First-principles data

According to DFT (r2SCAN), LiMo3AsS5 (space group Cmc21) has a magnetization M of 0.00 Bohr magnetons per atom.
At the DFT (r2SCAN) level, Y3Mg3BeSi2 (space group P-62m) shows a shear modulus G of 55 GPa and a modulus of elasticity of 131 GPa.
At the r²SCAN+U level, MnVF5 (space group C2/c) shows a V/N of 13.1 Å3/atom.
According to r²SCAN+U, Pb2TiReO6 (space group C2/m) has a heat of formation of -2.01 eV per atom.
At the r²SCAN+rVV10 level, YHBr (space group R-3m) shows a heat of formation of -1.46 eV per atom.
According to DFT (r2SCAN), TiNi6Sb (space group P4/mmm) has a width of the central 80% of the occupied Ni d states of 3.05 eV.
According to r²SCANh, Pb2AlSbO6 (space group Fm-3m) has a computed energy band gap of 3.55 eV.
At the HSE06+D3 level, AlOBr (space group Pmmn) shows a magnetization M of 0.00 Bohr magnetons per atom.
At the DFT (r2SCAN) level, FrMo3O8 (space group P-3m1) shows a heat of formation of -2.14 eV per atom.
According to r²SCAN+U, CsLi2FeF6 (space group Immm) has a V/N of 14.5 Å3/atom.
At the r²SCAN+U level, Y2CuTiO6 (space group P-6m2) shows a ρ of 5.06 g/cm3, an E_hull (compound itself excluded from the hull) of 180 meV atom⁻¹ and a DOS at E_F of 0.13 per eV per atom.
At the DFT (r2SCAN) level, CuCrTe2 (space group Fd-3m) shows a V/N of 21.9 Å3/atom.
According to r²SCAN+U, Cs2CrCl4 (dicesium chromium tetrachloride) (space group C2/c) has a heat of formation of -1.88 eV per atom.
According to DFT (r2SCAN), Cr3MoSe6 (space group R-3) has a maximum local magnetic moment of 2.99 Bohr magnetons, a μ_0M_s of 0.00 T and an energy of the lowest non-ferromagnetic order relative to the ferromagnetic state of -16 meV per magnetic atom.
At the HSE06+D3 level, Pt2IBr3 (space group Cc) shows a V/N of 26.1 Å3/atom.
According to DFT (PBE), Na3CoO3 (space group P-1) has a ρ of 2.95 g/cm3, an E_hull (compound itself excluded from the hull) of 11 meV atom⁻¹ and an E_coh of 3.79 eV per atom.